Simulation summary

| Formula | System | Functional | Result |
|---|---|---|---|
| gaseous Hf(NHMe)4 | name: tetrakis(methylamido)hafnium | ωB97X-D3(BJ) | Hirshfeld charge on Hf 0.73 e; least positive Hirshfeld charge on one methylamido ligand -0.19 e; most positive Hirshfeld charge on one methylamido ligand -0.16 e |
| gaseous HfCl3(NC4H8)⁻ | doublet, anion of: trichloro(pyrrolidino)hafnium | ωB97X-D3(BJ) | Hirshfeld charge on Hf 0.38 e; least positive chlorine partial atomic charge (Hirshfeld) -0.36 e; highest Hirshfeld charge on any Cl atom -0.34 e; Hirshfeld charge on the pyrrolidino ligand -0.32 e; Hf Hirshfeld spin population 0.81; spin population (Hirshfeld) of each chlorine atom 0.04 |
| gaseous HfOCl2 | name: dichlorooxohafnium | ωB97X-D3(BJ) | Hirshfeld charge on Hf 0.93 e; Hirshfeld charge on O -0.48 e; Hirshfeld charge on each Cl atom -0.23 e |
| gaseous HfCp2Me | name: bis(cyclopentadienyl)(methyl)hafnium | ωB97X-D3(BJ) | Hirshfeld charge on Hf 0.42 e; least positive Hirshfeld charge on one cyclopentadienyl ligand -0.08 e; most positive Hirshfeld charge on one cyclopentadienyl ligand -0.07 e; methyl ligand Hirshfeld charge q(Me) -0.27 e; Hf Hirshfeld spin population 0.73; Hirshfeld spin population on each cyclopentadienyl ligand 0.13 |